DFT results

Q: What does r²SCAN+D4 give for Tb2CF2 (space group P-3m1) (remark: 4f moments left out)?
A: The net magnetization is 0.00 μB per atom.

Q: What does r²SCAN, intrinsic part, bands filled at 300 K give for hexagonal CaHg$_3$ (space group P6$_3$/mmc)?
A: The r²SCAN intrinsic SHC for a spin current polarized along its flow direction is 57 ħ/e S/cm and the σ$_{SH}$ (r2SCAN) is 519 ħ/e S/cm.